| Compound | Symmetry | Theory | Near-Fermi-level density of states (DOS, window half-width ≈ 0.2 eV) [states/eV per atom] |
|---|---|---|---|
| MoRu2Ni2 | I4mm | v2-sregTM | 1.183 |